A complex of a Sr atom occupying a Zr lattice site and a C atom occupying an O lattice site in monoclinic ZrO2 (charge -1, spin 1/2, on the O site with 3 Zr at a mean 2.09 Å, about C1 symmetry, nucleus: Zr with 6 O at 2.04 to 2.32 Å and 1 C at 2.27 Å, 2.27 Å from the atom with the most spin) was studied in DD-PBE0 on HSE06 geometries (remark: the isotropic part lacks core polarization), where its anisotropic component (A∥ − A_iso)/2 of the ⁹¹Zr hyperfine tensor equals -1.25 MHz. A complex of a Ti atom occupying a Hf lattice site and a Mg atom occupying a Hf lattice site in HfZrO4 in #7 (polar orthorhombic phase, Hf and Zr in alternate (001) planes, charge -1, spin 1/2, about C1 symmetry, nucleus: Zr with 7 O at 2.03 to 2.29 Å, 2.29 Å from the atom with the most spin) was studied in hybrid DFT (HSE06) (remark: this charge is never the stable one; the isotropic part lacks core polarization), where its anisotropic component (A∥ − A_iso)/2 of the ⁹¹Zr hyperfine tensor equals -0.22 MHz.